calcium erbium sulfide (CaEr2S4) in No. 62
functional: r2SCAN
static relative permittivity: 14.8